Compound; Space group; Case; Method; Remark; Result
Ta; Im-3m; Sb on Ta's site at the 1/2⟨111⟩ edge dislocation, Burgers vector 1/2⟨111⟩, line along ⟨112⟩, glide plane (110), one defect per 8.0 Å of line; DFT-PBEsol; -; "nearest-neighbor distance of Sb at the dislocation core 2.83 Å; net charge of Sb at the dislocation core from Löwdin population analysis -0.01 e; distance r from the core center, most stable site 1.9 Å; excess Voronoi volume of its most stable site in the clean dislocation core 11.5 %"
addition reaction CrO2Cl2 + NH3 → Cr(NH2O)(OH)Cl2 in the gas phase; -; -; PBE0-D3(BJ)//ωB97X-D3(BJ); "not checked against measurements; spin-contaminated; part of the path wasn't followed, so the barrier may be higher; one step's saddle wasn't found in DFT"; relative enthalpy ΔH of the singlet TS in step 1 of 2 at 298 K (separated reactants as zero) 76.3 kJ/mol
free-standing (100)-cut membrane of rutile-structured GeO2 (P42/mnm) comprising 6 cationic layers; -; 2×2 cell, with 3 H2O taken up on each face per 51 Å² cell; r2SCAN+rVV10; not checked against measurements; "effective coordination number (ECoN) of cation layer 1, counted from the surface (average of the two surfaces) 5.5; effective coordination number (ECoN) of cation layer 2, counted from the surface (average of the two surfaces) 6.0; effective coordination number (ECoN) of cation layer 3, counted from the surface (average of the two surfaces) 6.0"
O vacancy with 2 N in place of 2 O beside it near the interface of Al2O3 on Al0.25Ga0.75N(0001); -; 0.8 Å into the amorphous Al2O3 from interface 1, the Ga face, (0001), of Al0.25Ga0.75N against Al2O3; DFT-r2SCAN; "one site in one model; a nearby site is lower; a lower state of another sort isn't counted; a lower structure may be missing; not checked against measurements"; passivation reaction energy (exothermic negative), exchanging atoms with N2 and O2 gas molecules, Fermi level at mid-gap of Al0.25Ga0.75N 7.00 eV
H_i at the Si3N4/GaN interface for both polarities of GaN; -; 2.7 Å into the amorphous Si3N4 from interface 1, the Ga face, (0001), of GaN against Si3N4, bonded to 1 N at charge +2, bonded to 1 Si at charge -1, Fermi level at the VBM of GaN, against H2 molecules; HISS; "one site in one model; its depth differs with its charge; not checked against measurements"; defect formation energy in charge state -1 3.59 eV
Al_Hf substitutional defect in an Ru(0001)/amorphous HfO2/Ru(0001) metal-insulator-metal stack; -; 5.5 Å from the electrode's outer plane at interface 1, in the amorphous HfO2, at a site bonded to 8 O, 10.5×10¹³ per cm²; DFT-r2SCAN; "one site in one model; includes a wider rearrangement of the stack; not checked against measurements"; formation energy with EF pinned to the electrode's Fermi level, against fcc Al and hcp Hf 1.91 eV
amorphous indium-gallium oxide (3:1 In:Ga); -; "O atom (bonded to 2 In and 1 Ga; 2.98 Å from the defect) at an O vacancy (charge 0; the missing O was bonded to 2 In and 2 Ga; nearest metals Ga at 1.5 Å, Ga at 1.7 Å, In at 2.5 Å, In at 2.7 Å and In at 3.6 Å)"; LAK on r2SCAN geometries; "such values missed their lab check; a learned potential made the glass"; NQCC C_Q for ¹⁷O 4.81 MHz
P at the fcc Cu Σ13 (510)[001] symmetric tilt boundary; -; one solute atom per 0.98 nm²; DFT-r2SCAN; not checked against measurements; solute energy at the most stable free-surface site on either side of the fracture, relative to substitutional solution in bulk Cu (negative = segregates) -1.62 eV
F-transfer step from adsorbed CF2 to the Ir(100) surface, CF2* → CF* + F*; -; -; harmonic transition-state theory on RPBE//rev-vdW-DF2; -; "base-10 logarithm of the forward reaction rate constant in s⁻¹ at 200 °C 7.4; base-10 logarithm of the forward reaction rate constant in s⁻¹ at 300 °C 8.4; base-10 logarithm of the forward reaction rate constant in s⁻¹ at 400 °C 9.1; log10 of the reverse reaction rate per site in s⁻¹ at unit coverages and 300 °C 3.2"
the aqueous cleavage of the Si-O bond of SiH(CH3)2-OSiH3 (a cluster model of a silylated oxide or low-k film) by HF2⁻; -; 3 further explicit waters, etchant at 1 mol/L, associative path; DLPNO-CCSD(T)/CBS//B3LYP-D4 plus ωB97M-V/SMD solvation; this method missed its lab check; "reactant-complex free energy at 25 °C, referenced to the free reactants 35.4 kJ/mol; relative Gibbs energy of TS1 (Si-F formation, 25 °C, separated reactants taken as zero) 80.2 kJ/mol; ΔG(INT) vs. separated reactants (adduct, 25 °C) 53.7 kJ/mol; G(TS2) − G(separated reactants) for Si–O bond breaking with H transfer at 25 °C 67.8 kJ/mol; product-complex free energy at 25 °C, referenced to the free reactants 31.7 kJ/mol"
amorphous gallium-zinc oxide (1:1 Ga:Zn); -; "Ga atom (bonded to 5 O; 3.40 Å from the defect) at an O vacancy (charge 0; the missing O was bonded to 1 Ga and 2 Zn; nearest metals Ga at 1.5 Å, Zn at 1.8 Å, Zn at 2.1 Å, Ga at 2.8 Å and Ga at 3.3 Å)"; HSE06 on r2SCAN geometries; "such values missed their lab check; a learned potential made the glass"; NQCC C_Q for Ga-71 -12.1 MHz
gallium mononitride (GaN); -; B–Fe defect pair (B(Ga)–Fe(Ga)), charge -1, spin 2, about C1 symmetry, nucleus: N with 3 Ga at 1.91 Å and 1 Fe at 2.06 Å, 2.06 Å from the atom with the most spin; DFT-HSE06; -; "principal component of A(¹⁴N) with the smallest absolute value 2.40 MHz; ¹⁴N principal hyperfine coupling constant (middle by magnitude) 2.79 MHz; ¹⁴N HFC tensor principal value of greatest magnitude 4.35 MHz; core contribution to A_iso(¹⁴N) -0.46 MHz"
SiH3SiH2 adsorbed on Ru/Si-terminated CsCl-type RuSi(110) precovered with 14.4 F per nm²; -; 0.97 nm² cell; r2SCAN+rVV10//rev-vdW-DF2; "the same calculation in rev-vdW-DF2 missed its lab check on clean surfaces; the surface itself rearranges; the layer rearranges into a lower form than its reference; an adsorbed state may be short-lived; the search may have missed a lower arrangement of the layer; may include a further rebuilding of the surface; the layer is metastable"; formation energy (reference species: SiH4(g), H2(g)) -0.22 eV
SiHCl3(ads) → SiCl3(ads) + H(ads) on Si-terminated PtSi(011), axes b < a < c, at an F precoverage of 5.1 nm⁻²; -; 1.58 nm² cell; rev-vdW-DF2; -; "length of the breaking Si-H bond in the transition state 1.77 Å; abs(ν_imag) at the TS, rigid slab 146 cm^-1; net Bader charge of the adsorbate at the transition state 0.19 e; ZPE correction to the forward barrier -0.05 eV"
one H_Si substitutional defect at 0.3 Å depth under the C49-TiSi2(021) surface with Si termination; -; axes a < c < b, H sits at the side of the vacancy, whose formation is included; BEEF-vdW on rescaled rev-vdW-DF2 geometries; "the same calculation in rev-vdW-DF2 missed its lab check on pure metals; the real surface would probably be partly covered by its own adatoms"; "substitutional formation energy of H on the Si site relative to ½ H2(g) and bulk Si 0.50 eV; impurity segregation energy, E(this site) − E(same site type 5.1 Å deep) -1.54 eV"
ZrC; Fm-3m; Zn migration by the vacancy mechanism, on C's site, paired with a vacancy of C, rich limits set by the pure elements or spontaneous vacancies, ignoring other compounds; optB86b-vdW on r2SCAN geometries; "the same calculation in r2SCAN missed its lab check; diffusion in real samples may be far faster"; "Zr-rich activation energy for diffusion via equilibrium vacancies 3.18 eV; C-rich activation energy for diffusion via equilibrium vacancies 4.37 eV"
Si0.5Ge0.5(100) in which the dimer Si carries OH and the dimer Ge carries H, alternating sides along the row; -; "band of the Si-O stretch of OH bonded to Si (mixed with the bend of OH bonded to Si; motion of the slab's own bonds; the higher in wavenumber of 2 such; one mode per cell) at the reacting site before the step O-H* + Hf(NMe2)4 → O-Hf(NMe2)3* + HNMe2, 1.2 nm² cell"; rev-vdW-DF2; one random arrangement of the alloy; harmonic vibrational frequency 853 cm^-1
bare Ge(100), with buckled dimers (p(2×2)); -; "surface Ge atom (bonded to 3 Ge, and to O of the adsorbate; 0.6 Å below the adsorbate-free surface's top heavy atom) beside intact adsorbed Si(OEt)4, coverage 0.78 per nm²"; PBEsol ΔSCF on r2SCAN+rVV10 geometries; "its lab check passed, but had no case like this; a 3p hole stands in for the 3d one"; "EB(Ge 3d5/2) (adsorbate-free surface E_vac = 0, calibrated to one experimental line) 34.27 eV; ΔEB(Ge 3d5/2) relative to the substrate line 0.45 eV"
α-cristobalite SiO2(101) slab with 4.9 single Si–OH groups per square nanometer of surface; -; reaction O-H* + SiMe2(OMe)2 → O-SiMe2(OMe)* + MeOH (first ligand exchange), 1.63 nm² cell; r2SCAN+rVV10; -; "new Si-O bond length in the product 1.65 Å; new H-O bond length in the product 0.97 Å"
amorphous In2O3; -; "In atom (bonded to 4 O and 1 H; to 5 O without the defect; 2.39 Å from the defect) at an O vacancy holding two H (charge +2; as one H on metal and a hydroxyl; the missing O was bonded to 4 In; nearest metals In at 2.0 Å, In at 2.3 Å, In at 2.4 Å, In at 2.9 Å and In at 4.0 Å)"; DFT-r2SCAN; "not checked against measurements; a learned potential made the glass; without the cell's charged background, about 0.2 eV higher per unit of positive charge; with the core hole its sign may differ"; "initial-state chemical shift of the In 1s binding energy from its mean in the defect-free film 0.39 eV; initial-state indium 1s core-electron binding energy minus that of the same atom without the defect 0.51 eV"
TS-2 of aqueous HF2⁻ attack cleaving the Si–Si bond in SiH2(SiH3)-SiH3, a silicon cluster model; -; "4 further explicit waters, etchant at 1 mol/L, associative path; at this point: Si-Si breaks and 2 H transfers"; B3LYP-D4/C-PCM; -; "d(Si–Si) for the bond to the leaving group 3.403 Å; magnitude of the imaginary wavenumber 819 cm^-1"
amorphous indium-zinc oxide (1:5 In:Zn); -; "Zn atom (bonded to 3 O and 1 H; to 4 O without the defect; 1.69 Å from the defect) at an O vacancy holding two H (charge 0; as two H on metals; the missing O was bonded to 4 Zn; nearest metals Zn at 1.7 Å, Zn at 2.0 Å, Zn at 2.1 Å, Zn at 2.6 Å and In at 3.1 Å)"; HSE06 on r2SCAN geometries; "such values missed their lab check; a learned potential made the glass; the sign means little, as η is near 1"; C_Q(⁶⁷Zn) 29.3 MHz
tetragonal SrTiO3; I4/mcm; Cr on Ti's site, charge 0, spin 1, about C1 symmetry, nucleus: Cr with 6 O at 1.80 to 2.01 Å, part of the defect and with the most spin; PBEsol on HSE06 geometries; some of the distortion may be the host's own; spin-up minus spin-down electron count in the atom's Voronoi cell 1.731 electrons
a parallel bilayer of GaSe-type AlSe on PtSe2 midway between AbC AbbA and AbC BccB stacking; -; sites lettered from the bottom, anions in capitals, strained to a common lattice; HSE06-D3(BJ) on r2SCAN+rVV10 geometries; "not checked against measurements; sensitive to the layer spacing, which this method didn't relax"; energy relative to AbC AbbA stacking 29.15 meV per unit cell
shorted FeCAP made of (001)-oriented Pca21 ZrO2 and (111)-oriented, titanium-terminated TiN electrodes; -; 8 cation planes thick, rock-salt TiN strained to fit the film, abrupt single-domain model, polarization counted from cubic fluorite, with 1 O removed for each outermost cation at its top interface, at the top electrode; LDA on r2SCAN+rVV10 geometries; "the same calculation in r2SCAN+rVV10 missed its lab check; a band edge is near the Fermi level in r2SCAN+rVV10, so carriers may spill into the film; electrons in the film probably pin an interface's barrier; includes any change in the interface's bonding"; Φn(P away from electrode) − Φn(P toward electrode) 0.73 eV
m-hafnium(IV) oxide; -; Sn–W defect pair (Sn(Hf)–W(Hf)), charge +1, spin 1/2, about C1 symmetry, nucleus: W with 7 O at 1.93 to 2.21 Å, part of the defect and with the most spin; PBEsol on HSE06 geometries; -; spin-up minus spin-down electron count in the atom's Voronoi cell 0.677 electrons
H-transfer step from adsorbed PtHF5 to the Pt(111) surface, PtHF5* → PtF5* + H*; -; -; harmonic transition-state theory on rev-vdW-DF2; "this method missed its lab check on barriers; the path may rise further; only an estimate, as no saddle converged; further bonds break past the saddle"; "base-10 logarithm of the forward reaction rate constant in s⁻¹ at 200 °C 1.7; base-10 logarithm of the forward reaction rate constant in s⁻¹ at 300 °C 3.5; base-10 logarithm of the forward reaction rate constant in s⁻¹ at 400 °C 4.8; log10 of the reverse reaction rate per site in s⁻¹ at unit coverages and 300 °C 1.1"
hafnium zirconate (HfZrO4); Pc; N–Y defect pair (N(O)–Y(Zr)), polar orthorhombic phase, Hf and Zr in alternate (001) planes, charge +1, spin 1/2, on the O site with 2 Hf and 1 Zr at a mean 2.11 Å, about C1 symmetry, nucleus: Y with 7 O at 2.15 to 3.02 Å and 1 N at 2.62 Å, part of the defect, 2.62 Å from the atom with the most spin; r2SCAN on HSE06 geometries; -; spin-up minus spin-down electron count in the atom's Voronoi cell 0.021 electrons
Ge-H cleavage, Ge(GeH3)3-H cluster for Ge, water assisted by NH3, aqueous; -; 3 further explicit waters, etchant at 1 mol/L, direct path with no adduct; LC-ωPBE-D3(BJ)/SMD//B3LYP-D4; "this method missed its lab check; ωB97M-V's barriers for Ge and SiGe are far above those from measured etch rates"; "Gibbs free energy of activation ΔG‡ at 25 °C for the greatest climb from the reactants or any previously reached minimum 146.9 kJ/mol; log10 of the Eyring rate constant per bond (s⁻¹) at 25 °C and 1 M etchant -13.0"
(100)-oriented Si slab with a 2×1 reconstruction and every dimer atom singly terminated by Br; -; one impact of a neutral 25 eV Ne atom, incident along the normal, aimed at a point 0.1 Å from the highest Si atom, on a line that passes 0.77 Å from Br 2.1 Å above the top and 0.10 Å from Si at the top, slab at 0 K, at the moment of the greatest force on the projectile; RPBE on r2SCAN geometries; "not checked against measurements; one trajectory, not a mean"; relative potential energy (reference: substrate at rest, projectile far from the surface) 15.10 eV
amorphous SnO2; -; one N2 molecule, at one cell's bottleneck, in a ring of 5 Sn and 5 O atoms, centred 1.75 Å from the nearest atom of the undisturbed glass, closest contact N to O 2.25 Å; PBE0-D3(BJ) on r2SCAN+rVV10 geometries; "not checked against measurements; a learned potential made the glass; bonds of the glass change; for the intact gas, which may also react with the glass"; "permeation barrier (highest point on the lowest-barrier path through the glass, relative to the free gas) 5.19 eV; diffusion barrier (highest point on the lowest-barrier path through the glass, relative to the lowest-energy site) 3.77 eV"
amorphous indium-zinc oxide (2:1 In:Zn); -; In atom (bonded to 6 O at 2.15 to 2.30 Å), defect-free, quenched sample 5; DFT-r2SCAN; "such values missed their lab check, which had only other elements; a learned potential made the glass"; "nuclear quadrupole interaction constant C_Q(¹¹⁵In) 90 MHz; asymmetry parameter η of the electric field gradient tensor 0.85"